We ran r2SCAN on AgBi2O6Pd [R3] and found that its per-atom electron population of the occupied Pd(4d) states is 7.9, its occupied Pd 4d band center relative to the Fermi level is -4.31 eV, its per-atom electron population of the occupied O(2p) states is 4.9 and its occupied O 2p band center relative to the Fermi level is -3.61 eV.

We ran r2SCAN on IrMg2Zn [Pmmn] and found that its Zn quadrupolar coupling constant C_Q (absolute value) is 13.8 MHz and its highest-frequency Zn NQR line is 4.10 MHz.

We ran r2SCAN on Fe2Pd9Sn [P4/mmm] and found that its PDOS(E_F) of iron 3d orbitals per eV per atom of Fe is 0.25, its PDOS(E_F) of palladium 4d orbitals per eV per atom of Pd is 0.41, its PDOS(E_F) of tin 5s orbitals per eV per atom of Sn is 0.091 and its PDOS(E_F) of tin 5p orbitals per eV per atom of Sn is 0.23.

When AmFr2O4 [I4/mmm] is calculated with r2SCAN, the mean Bader charge on francium atoms is 0.87 e, the mean Bader charge on americium atoms is 2.52 e and the mean Bader charge on oxygen atoms is -1.06 e.

When FrO3Pd2 [R-3m] is calculated with r²SCAN shifted to the HSE06 gap, the calculated absorption threshold measured from the band-gap energy is 0.28 eV, the direct optical absorption onset E_onset at 10 μm⁻¹ is 2.77 eV, the direct contribution to the absorption coefficient at 589 nm is 0.00 per μm and the ideal solar cell efficiency for a 0.5 μm thick absorber with direct absorption only is 13.0 %.

We ran r2SCAN on Ni6ScSi4 [P-6m2] and found that its per-atom electron population of the occupied Sc(3d) states is 2.0, its occupied Sc 3d band center relative to the Fermi level is -2.62 eV, its per-atom electron population of the occupied Ni(3d) states is 8.9, its occupied Ni 3d band center relative to the Fermi level is -2.71 eV, its per-atom electron population of the occupied Si(3p) states is 3.1 and its occupied Si 3p band center relative to the Fermi level is -4.59 eV.

We ran r²SCAN+rVV10 on AcCsHgSe3 [Cmcm] and found that its volume is 34.6 Å^3/atom.

We ran r²SCAN+rVV10 on C6H13Cl2CoN5O4 [P-1] and found that its m_e* (DOS) is 10 m₀, its effective density of states in the conduction band at 300 K is 7.9e+20 cm⁻³, its spacing of the two lowest conduction bands in the spin channel of the CBM is 0.00 eV, its density of states effective mass of holes is 23 m₀, its effective density of states at the valence band edge at 300 K is 2.8e+21 cm⁻³ and its energy separation to the next valence band of the same spin is 0.00 eV.

We ran r2SCAN on Mg2GaCr3S8 [R-3m] and found that its Néel point is 116 K, its mean-field critical temperature is 185 K, its Curie–Weiss temperature is 111 K, its magnon bandwidth is 51 meV, its maximum spin-wave velocity is 5.7 km/s and its magnon velocity (minimum) is 4.2 km/s.

When CrI2 [Cmc21] is calculated with HSE06, the calculated energy band gap is 2.48 eV.

We ran r2SCAN on GaP2Ti6 [P-62m] and found that its CIELAB lightness L* is 77, its colour parameter a* is 13, its yellowness (b*) is 4 and its CIE 1976 a,b chroma is 14.

We ran r2SCAN on Ca2CuIn3 [Cm] and found that its absorption cross section per unit volume of a small sphere in water from 400 to 700 nm is 18 μm²/μm³ and its absorption cross section per unit volume of a small sphere in water from 700 to 1350 nm is 5.1 μm²/μm³.

When C16H16N2OS [P-1] is calculated with r²SCAN+rVV10 shifted to the HSE06 gap, the direct optical absorption onset E_onset at 1 μm⁻¹ is 3.50 eV, the calculated absorption threshold measured from the band-gap energy is 0.22 eV, the direct optical absorption onset E_onset at 10 μm⁻¹ is 3.59 eV, the direct contribution to the absorption coefficient at 589 nm is 0.00 per μm and the ideal solar cell efficiency for a 0.5 μm thick absorber with direct absorption only is 1.2 %.

When Au2Ca2Ga [C2/m] is calculated with r2SCAN, the per-atom electron population of the occupied Au(5d) states is 9.7, the occupied Au 5d band center relative to the Fermi level is -4.90 eV, the per-atom electron population of the occupied Ga(4s) states is 1.6, the occupied Ga 4s band center relative to the Fermi level is -6.22 eV, the per-atom electron population of the occupied Ga(4p) states is 2.8 and the occupied Ga 4p band center relative to the Fermi level is -2.70 eV.

When SrPd3In2 [P63/mmc] is calculated with r2SCAN, the In quadrupolar coupling constant C_Q (absolute value) is 188 MHz and the highest-frequency In NQR line is 31.3 MHz.

We ran r2SCAN on NiYb3 [Pnma] and found that its per-atom electron population of the occupied Yb(5d) states is 1.7, its occupied Yb 5d band center relative to the Fermi level is -1.67 eV, its per-atom electron population of the occupied Yb(4f) states is 13.7, its occupied Yb 4f band center relative to the Fermi level is -0.32 eV, its per-atom electron population of the occupied Ni(3d) states is 8.9 and its occupied Ni 3d band center relative to the Fermi level is -1.81 eV.